{"formula": "AgAsSe", "sg": "Pnma", "xc": "Meep, on r2SCAN+rVV10", "polarization extinction ratio (PER) of the wire grid at 248 nm [dB]": 22.6, "wire-grid transmission for the passed polarisation at 248 nm [%]": 44}
{"formula": "Li₂Sr₃Bi₃", "sg": "Cmcm", "case": "gap: HSE06, wavelength: 248, period: 100, width: 30, height: 150", "xc": "Meep, on r2SCAN+rVV10", "polarization extinction ratio (PER) of the wire grid at 248 nm [dB]": 21.2, "wire-grid transmission for the passed polarisation at 248 nm [%]": 45}
{"formula": "Ti₃Sn₇O₂₀", "sg": "Cmmm", "xc": "Meep, on r2SCAN with the gap of HSE06", "polarization extinction ratio (PER) of the wire grid at 248 nm [dB]": 19.5, "wire-grid transmission for the passed polarisation at 248 nm [%]": 54}
{"formula": "tetragonal CuRh₂O₄", "xc": "Meep, on r2SCAN", "polarization extinction ratio (PER) of the wire grid at 248 nm [dB]": 10.8, "wire-grid transmission for the passed polarisation at 248 nm [%]": 59}